DFT results

## alpha-CdSO4
PBEsol+D3(BJ) results
calculated band gap: 2.95 eV

## wurtzite GaAs (space group P63mc)
r²SCAN results
calculated band gap: 0.95 eV
measured: GaAs (F-43m): band gap = 1.42 eV (300 K, bulk)